Simulation summary

When K dissolved in hexagonal Os (space group P63/mmc, No. 194) is calculated with optB86b-vdW on r²SCAN geometries (remark: the same calculation in r2SCAN missed its lab check on differences between solutes), the activation energy for vacancy-mediated diffusion at equilibrium, referenced to the most stable site is 4.97 eV.